First-principles data

When Sr<sub>3</sub>CaPt<sub>2</sub>Cu<sub>2</sub>Al<sub>8</sub> (Cm, #8) is calculated with PET-OMat-S (machine-learned potential), the volume is 21.5 Å³ per atom.